Calculated properties

formula  symmetry  case  method  heat of solution of Ge [eV]  heat of solution of Ge at saturation [eV]  change of volume by one atom of Ge [Å³]
Ta₂GaN (tantalum gallium nitride)  P6₃/mmc  dilute Ge dopant  r²SCAN  0.52  0.78  -0.3